Computed values

HSE06 gives indium incorporated on the magnesium sublattice in CsMg4Bi3 [P4/mmm] (1 in 16) a calculated largest energy gap near the Fermi level of 0.469 eV and a calculated energy gap between occupied and unoccupied states of 0.000 eV. r²SCAN gives a (010)-oriented surface of Ga5AlP4As2 [Cm] (5.8 Å film) an IP of 5.67 eV. HSE06 predicts that a (100)-oriented surface of ordered Mg0.5Hg0.5S [Pna2_1] (7.1 Å film) has a surface energy σ of 0.34 J/m^2. vdW-DF-C09 predicts that a neutral Te vacancy in Pb4S2SeTe [Pm] (32-atom cell) has a calculated energy gap between occupied and unoccupied states of 0.000 eV. GGA-PBEsol gives AlZn5SeTe5 [P1] (close pair) (remark: doubtful) a pair interaction energy (negative = attractive) of -0.756 eV. r²SCAN gives the (110) surface of ZrIrGa2 [Cmcm] (7.7 Å film) a surface energy σ of 2.06 J/m^2. HSE06+D3(BJ) gives an isolated sheet of Mo3Re2S10 [Cm] (2 layers) a calculated VBM–CBM gap of 0.46 eV. GAM predicts that K2PbW2O8 [R-3m] has a cell volume per atom of 17.9 Å³ per atom. r²SCAN predicts that 1T-Li2NiO2 has a largest local magnetic moment (spin contribution) of 1.625 Bohr magnetons. GGA-PBEsol gives a (110)-oriented surface of UTi2O6 [C2/m] (6.8 Å film) an electron affinity χ of 3.95 eV. PBEsol+DMFT gives rhodium incorporated on the cobalt sublattice in Ir7Co [Fm-3m] (1 in 4) a maximum long-time d-shell magnetic moment in the paramagnetic phase of 0.725 Bohr magnetons and a largest instantaneous d-electron local moment of 1.644 Bohr magnetons. r²SCAN+D3(BJ) gives Ta2WVS8 [Imm2] a density of states N(E) averaged over approximately E_F ± 0.4 eV of 0.509 states/eV per atom.